DFT results

Crystal  Symmetry  Case  Functional  Remark  WF [eV]  observed
RhCo2  P-3m1, #164  (10-10) facet, 4.5-Å-thick slab  GGA-PBEsol  -  4.49  -
TaCo2Cu  P3m1, #156  (11-20) facet, 5.3-Å-thick slab  GGA-PBEsol  -  4.49  -
β-iron monoboride  -  (001) facet, 4.0-Å-thick slab  GGA-PBE  -  4.73  FeB (Pnma): work function = 3.6 eV
KNi2Se2  I4/mmm  (100) surface, 7.7 Å film  GGA-PBEsol  -  3.84  -
tricobalt tetraselenide (Co3Se4)  C2/m, #12  (001) facet, 15.8-Å-thick slab  GGA-PBEsol  -  5.07  -
nickel gallium sulfide (NiGa2S4)  P-3m1, #164  2D sheet, number of layers: 1  vdW-DF-cx  not the ground state; doubtful: the cell isn't fully relaxed  4.35  -
ZrNbC2  R-3m, #166  (11-20) facet, 4.8-Å-thick slab  GGA-PBE  -  3.71  -
Ti4CN3  C2/m  (010) surface, 6.0 Å film  GGA-PBEsol  -  3.63  -